Simulation summary

hybrid DFT (HSE06) gives a (101̄0)-cut slab of Ti₃Ni₃GeSi₂ (about 10 Å thick (on the ordered crystal's own axes), with Sn for the outermost Si) a vacuum work function of 3.94 eV.

DFT (PBEsol) predicts that Rh₄Co(101̄1) [R3̄m] (4.6 Å film) has a surface energy γ of 2.70 J/m2.

HISS predicts that a (112̄0)-cut slab of Ag₅Al (about 9 Å thick ({110} on the underlying cubic axes), with Pd for the outermost Ag) has a density of states within about 0.2 eV of the Fermi energy of 0.283 states/eV per atom.

hybrid DFT (HSE06) gives BaCdOS(112̄0) [P6₃mc] (10.4 Å film) a calculated energy band gap of 3.15 eV.

DFT-LDA predicts that Al₂Ga₄SeS₅ [Cm] (remark: doubtful) has a CBM effective mass of 0.51 m₀.

In experiments on bulk Sr2Ta2O7 (Cmcm), the band gap is 4.6 eV (powder). hybrid DFT (HSE06) predicts that Sr₂Ta₂O₇(110) [C2/m] (16.7 Å film) has a calculated lowest direct bandgap of 5.515 eV.

DFT (PBEsol) predicts that nickel at the silicon position (Ni_Si) in Y₅Si₃ [P6₃/mcm] (1 in 12) has a density of states within about 0.4 eV of the Fermi energy of 0.764 states/eV per atom.

DFT (r2SCAN) gives NbCrN [P4/nmm] a density of states within about 0.4 eV of the Fermi energy of 0.368 states/eV per atom.

DFT (r2SCAN) predicts that sulfur at the arsenic position (S_As) (site 4 of 4) in ordered AlP₀.₅As₀.₅ [P1] (1 in 8) has a unit-cell edge length a of 3.924 Å, a lattice parameter b of 6.820 Å, a lattice parameter c of 13.42 Å, a ⟨dNN⟩ (dopant site, 4-fold coordination) of 2.442 Å and a relative change in volume per atom of -0.789 %.

DFT (r2SCAN) gives ordered Sr₂Ir₂GaSi₀.₅Ge₀.₅ [I4mm] a density of states within about 0.4 eV of the Fermi energy of 0.451 states/eV per atom and an E_mix (ref. Sr₂Ir₂GaGe and Sr₂Ir₂GaSi, both P4mm) of -1.033 meV atom⁻¹.

hybrid DFT (HSE06) predicts that the (101) surface of Ti3Sb [I4/mcm] (9.3 Å film) has a density of states within about 0.2 eV of the Fermi energy of 0.559 states/eV per atom.

MACE-MPA-0 (machine-learned potential) gives Zr₄WZn₃ [P4/mmm] a lowest optical phonon frequency at Γ (imaginary shown as negative) of 66.53 1/cm.

DFT (PBEsol) predicts that Ca₂PF [Pmmn] has a calculated lowest direct bandgap of 0.982 eV.

PET-OMat-S (machine-learned potential) gives cadmium at the silicon position (Cd_Si) in β-Y₂Si₂O₇ [C2/m] (1 in 6) a substitution energy E_sub of 10.27 eV.

DFT (r2SCAN) predicts that selenium at the antimony position (Se_Sb) (next to 3 Ga and 1 In) in ordered In₀.₂₅Ga₀.₇₅P₀.₂₅Sb₀.₇₅ [Amm2] (1 in 12) has a unit-cell edge length a of 4.312 Å, a lattice parameter b of 8.534 Å, a lattice parameter c of 12.16 Å, a ⟨dNN⟩ (dopant site, 4-fold coordination) of 2.645 Å and a relative change in volume per atom of -0.076 %.

hybrid DFT (HSE06) gives thallium at the indium position (Tl_In) in TiAl3-type Pd₃In [I4/mmm] (1 in 8) a substitution energy E_sub of 0.97 eV.